Simulation summary

According to r²SCANh, rhombohedral Bi6TeO12 (R-3) has a calculated energy band gap of 3.8 eV. At the HSE06 level, GeS2 (P42/nmc) shows a calculated energy band gap of 2.3 eV. Experimentally, GeS2 (amorphous) has an optical gap of 3.07 eV. According to HSE06, monoclinic HfSe2S (P21/m) has a calculated energy band gap of 1.2 eV. At the HSE06 level, orthorhombic MoBi2O6 (Pca21) shows a calculated energy band gap of 3.1 eV. In the lab, it shows a band gap of 2.7 eV (direct, approximate). At the TASK level, tetragonal Cs3IO5 (P4/nmm) shows a calculated energy band gap of 2.8 eV. According to r²SCAN+rVV10, CoSbS (P213) has a calculated energy band gap of 0.8 eV. When CoSbS (pararammelsbergite type, Pbca) is measured, the band gap is 0.5 eV (thermal gap, from data above 600 K, resistivity vs temperature). According to HSE06, Sm3SnN (Pm-3m) (remark: 4f levels left out) has a calculated energy band gap of 0.0 eV. According to DD-RSH-CAM with spin-orbit coupling, trigonal SnZrSe4 (P-3m1) has a calculated energy band gap of 0.9 eV. According to r²SCAN+U, monoclinic Ni3Mg2O8 (C2/m) has a calculated energy band gap of 1.4 eV. According to r²SCAN, rhombohedral GaNi2Fe2 (R-3m) has a calculated energy band gap of 0.0 eV. At the HSE06 level, GaAl4Sb5 (Imm2) shows a calculated energy band gap of 1.6 eV. Experiment gives Al0.8Ga0.2Sb (alloy, F-43m) a band gap of 1.49 eV (300 K, cast ingot, p-type 8.6e17 to 2.8e18 cm-3, optical). At the HSE06 level, monoclinic Nd2SiS5 (P21/c) (remark: 4f levels left out) shows a calculated energy band gap of 3.3 eV. At the HSE06 level, triclinic RuCd7Hg24Se32 (P1) shows a calculated energy band gap of 0.0 eV. At the G0W0 with spin-orbit coupling level, CdGeN2 (Pna21) shows a calculated energy band gap of 2.3 eV. At the HSE06 level, monoclinic RhAuTe4 (P2/m) shows a calculated energy band gap of 0.0 eV. According to HSE06, monoclinic CdNaKO2 (C2/m) has a calculated energy band gap of 2.5 eV.